Within r²SCAN, Li5Au6Sn (Immm, no. 71) is found to have a nearest neighbours (Li–Au) of 2.64 Å and a nearest neighbours (Au–Sn) of 2.86 Å.

GeHSe (Immm, no. 71) was studied in r2SCAN+rVV10, where its electron mass (along b) equals 0.12 m_e, its electron mass (along a) equals 0.16 m_e and its electron mass (along c) equals 4.6 m_e.

Within r²SCAN, Ti6FeSi2 (P-62m, no. 189) is found to have a log moment slope with log volume of 7.62 and a hydrostatic bulk modulus of 145 GPa.

Within r²SCAN, HfTi4Ir (C2/m) is found to have a shear modulus of 72.0 GPa, a Young's modulus of 185 GPa, a Poisson ratio of 0.28, a density of 9.09 g/cm³, a hydrostatic bulk modulus of 141 GPa and a universal anisotropy index of 0.16.

Ba2AuInO4 (P4/mmm, no. 123) was studied in HSE06, where its calculated least direct gap equals 3.21 eV, its calculated band gap with spin-orbit coupling equals 2.74 eV and its calculated least direct gap with spin-orbit coupling equals 3.11 eV.

Within r²SCAN, lithium tellurate (Li2TeO4) (P4122, no. 91) is found to have a mean Bader charge (Li) of 0.91 e, a mean Bader charge (Te) of 3.37 e and a mean Bader charge (O) of -1.30 e.

Within r²SCAN, Sr2LuBiO6 (P21/c, no. 14) is found to have an energy above hull of 0.0 meV/atom, a cohesive energy of 5.40 eV/atom, a density of 7.50 g/cm³ and a formation energy with spin-orbit coupling of -2.627 eV/atom.

Within r2SCAN+rVV10, Sr2CoIrSi2 (P-4m2) is found to have an elastic constant (C11) of 147 GPa, an elastic constant (C12) of 36.8 GPa, an elastic constant (C13) of 20.4 GPa, an elastic constant (C33) of 34.1 GPa, an elastic constant (C44) of 22.7 GPa and an elastic constant (C66) of 69.4 GPa.

Cr3SnN (P-4m2, no. 115) was studied in r²SCAN, where its nearest neighbours (Cr–N) equals 2.02 Å and its nearest neighbours (Cr–Sn) equals 2.78 Å.

Zr2Fe3Ni4 (C2/m, no. 12) was studied in r²SCAN, where its nearest neighbours (Fe–Fe) equals 2.36 Å, its nearest neighbours (Ni–Ni) equals 2.43 Å and its nearest neighbours (Zr–Ni) equals 2.70 Å.

Within r2SCAN+U, Li2NiP2O7 (P21, no. 4) is found to have a nearest neighbours (P–O) of 1.51 Å, a nearest neighbours (Li–O) of 1.90 Å and a nearest neighbours (Ni–O) of 2.01 Å.

C4H12I5N (C2/c, no. 15) was studied in r2SCAN+rVV10, where its distance to the next valence band equals 0.00 eV.